Q: What does DFT-PBEsol give for YPO2F2 (P-4m2)?
A: The formation enthalpy is -2.41 eV atom⁻¹.

Task: estimate the DFT-HSE06 result for ZrAg2Ga (I4/mmm) (remark: doubtful: it includes the strain energy of another functional's geometry).
Answer: formation enthalpy -0.11 eV atom⁻¹

Task: estimate the DFT-r2SCAN result for Cd2InBiO6 (R3).
Answer: formation enthalpy -1.31 eV atom⁻¹

Task: estimate the DFT (LDA) result for BiHgP (R3m) (remark: doubtful: it includes the strain energy of another functional's geometry).
Answer: formation enthalpy 0.17 eV atom⁻¹